[HSEsol] Cu2HgPbS4 (copper mercury lead sulfide) [I-42m] (remark: without LO-TO splitting): highest phonon wavenumber at q = 0 (without LO–TO splitting) = 329 cm^-1
[r2SCAN+D3(BJ)] Zr4S5Te3 [P3m1] (remark: without LO-TO splitting): highest phonon wavenumber at q = 0 (without LO–TO splitting) = 331 cm^-1
[r2SCAN] CdHgSTe [R3m], under biaxial strain of -3.6% in the (10-10) plane, other dimensions fixed (remark: without LO-TO splitting): highest phonon wavenumber at q = 0 (without LO–TO splitting) = 303 cm^-1
[PBEsol] TiSiC2 [P-4m2], at 5 GPa (remark: without LO-TO splitting): highest phonon wavenumber at q = 0 (without LO–TO splitting) = 782 cm^-1
[BEEF-vdW] SrPtGe3 [I4mm], +3.6% uniaxial strain along [001] (remark: without LO-TO splitting): highest phonon wavenumber at q = 0 (without LO–TO splitting) = 204 cm^-1
[r2SCAN] SrPd2Al3 [P6/mmm], on the lattice of SrCu2Al3 (remark: without LO-TO splitting): highest phonon wavenumber at q = 0 (without LO–TO splitting) = 409 cm^-1
[PET-OMat-S (machine-learned potential)] SrMgAsCl [R3m] (remark: without LO-TO splitting): highest phonon wavenumber at q = 0 (without LO–TO splitting) = 263 cm^-1
[PBEsol] MgH4O2BrCl [Cm] (remark: without LO-TO splitting): highest phonon wavenumber at q = 0 (without LO–TO splitting) = 3436 cm^-1